DFT results

the gas-phase ion-pair formation e⁻ + FeH → Fe⁺ + H⁻ + e⁻
functional: CCSD(T)//ωB97X-D3(BJ)
remark: not checked against measurements; spin-contaminated; a ground state's spin is unsure
thermochemical threshold E_th(0 K): 8.93 eV